Computed values

[TASK on r2SCAN+rVV10 geometries] wurtzite Al₀.₆₇Sc₀.₃₃N(0001) capacitor with short-circuited Mo(110) electrodes, 8 cation planes thick, ordered alloy with zigzag chains of the rarer cation, bcc Mo strained to fit the film, abrupt single-domain model, with Ru in place of the metal of the electrode's first plane at its top interface, polarized away from the top interface (remark: not checked against measurements; an electrode reconstructed): shift of the top interface's electron barrier from the unmodified interface's = 0.61 eV
[LDA on r2SCAN+rVV10 geometries] Ru/o-Hf₀.₅Zr₀.₅O₂/Ru stack in short circuit ((111)-oriented Pca2_1 film, (0001)-oriented metal), 6 cation monolayers, chemically ordered alloy, epitaxially strained hcp Ru, ideal abrupt monodomain, nonpolar reference cubic fluorite, Al substituted for the electrode metal in the plane next to the film at the top interface, P pointing toward the bottom, away from the top interface (remark: not checked against measurements): shift of the top interface's electron barrier from the unmodified interface's = -0.64 eV